HISS predicts that a Si dangling bond (backed by three C) near the interface of SiO2 on the polar faces of 4H-SiC (model 3) (0.6 Å into the 4H-SiC from interface 1, the Si face, (0001), of 4H-SiC against SiO2, total charge 0, reaction: Si• + H2 → Si-H + H) (remark: one path at one site in one model; the released atom ends up bonded, not free; the reactants have a lower arrangement; the same calculation in HSE06 missed its lab check) has an energy change from the isolated neutral dangling bond and gaseous H2 to the initial state of 0.21 eV.
LC-ωPBE predicts that a dangling bond on an N atom bonded to two Si, near Si3N4/polar-GaN interfaces (2.7 Å into the amorphous Si3N4 from interface 1, the Ga face, (0001), of GaN against Si3N4, total charge 0, reaction: N• + H2 → N-H + H) (remark: one path at one site in one model; the bonds that change differ from those named; the released atom ends up bonded, not free; not checked against measurements) has an energy change from the isolated neutral dangling bond and gaseous H2 to the initial state of 0.97 eV, a ΔETS vs. DB⁰ + H2(g) of 1.69 eV, a final-state energy relative to the isolated neutral dangling bond and gas-phase H2 of -0.66 eV and a ΔE(∞), reactants and products each at infinite separation of -0.36 eV.
r2SCAN+rVV10 predicts that a silicon dangling bond with two silicon back bonds and one oxygen back bond near the interface of aluminum-doped HfO2 on SiO2/Si(001) (0.5 Å into the Si from interface 1, the upper (001) face of Si against SiO2, total charge 0, reaction: Si• + H2 → Si-H + H) (remark: one path at one site in one model; the same calculation in HSE06 missed its lab check) has an energy change from the isolated neutral dangling bond and gaseous H2 to the initial state of -0.02 eV, a ΔETS vs. DB⁰ + H2(g) of 0.85 eV and a ΔE(∞), reactants and products each at infinite separation of 0.99 eV.
LC-ωPBE gives a Si dangling bond backed by two Si and one Ge near the SiO2/Si0.5Ge0.5(001) interface, with the Si0.5Ge0.5 strained to Si (0.8 Å into the Si0.5Ge0.5 from interface 2, total charge 0, reaction: Si• + H2 → Si-H + H) (remark: one path at one site in one model; the released atom ends up bonded, not free; the same calculation in HSE06 missed its lab check) an energy change from the isolated neutral dangling bond and gaseous H2 to the initial state of 0.30 eV, a ΔETS vs. DB⁰ + H2(g) of 1.43 eV and a ΔE(∞), reactants and products each at infinite separation of 1.01 eV.
RPBE gives a three-coordinate Ge site (all three neighbors Si) close to the interface in SiO2-covered unstrained Si0.75Ge0.25(001) (0.5 Å into the Si0.75Ge0.25 from interface 2, total charge 0, reaction: Ge• + H2 → Ge-H + H) (remark: one path at one site in one model; the released atom ends up bonded, not free; the reactants have a lower arrangement; the same calculation in HSE06 missed its lab check) an energy change from the isolated neutral dangling bond and gaseous H2 to the initial state of 1.06 eV.
RPBE predicts that a Si3≡Si• dangling bond near the SiO2/Si(001) interface (0.7 Å into the Si from interface 2, total charge 0, reaction: Si• + H2 → Si-H + H) (remark: one path at one site in one model; the released atom ends up bonded, not free; an end point may not be fully relaxed; the same calculation in HSE06 missed its lab check) has an energy change from the isolated neutral dangling bond and gaseous H2 to the initial state of 0.19 eV, a final-state energy relative to the isolated neutral dangling bond and gas-phase H2 of 0.42 eV and a ΔE(∞), reactants and products each at infinite separation of 1.36 eV.
hybrid DFT (HSE06) gives trivalent Si center back-bonded to two N atoms and one O atom near the Si(001)/Si2N2O interface (3.4 Å into the amorphous Si2N2O from interface 2, total charge 0, reaction: Si• + H2 → Si-H + H) (remark: one path at one site in one model; the released atom ends up bonded, not free; an end point may not be fully relaxed; not checked against measurements) an energy change from the isolated neutral dangling bond and gaseous H2 to the initial state of 0.40 eV, a ΔETS vs. DB⁰ + H2(g) of 1.18 eV and a ΔE(∞), reactants and products each at infinite separation of 0.84 eV.
DFT (r2SCAN) gives a C dangling bond (backed by three C) near the interface of SiO2 on diamond(111) (0.7 Å into the diamond from interface 1, total charge 0, reaction: C• + H2 → C-H + H) (remark: one path at one site in one model; not checked against measurements) an energy change from the isolated neutral dangling bond and gaseous H2 to the initial state of -0.01 eV, a ΔETS vs. DB⁰ + H2(g) of 0.59 eV, a final-state energy relative to the isolated neutral dangling bond and gas-phase H2 of 0.13 eV and a ΔE(∞), reactants and products each at infinite separation of 0.22 eV.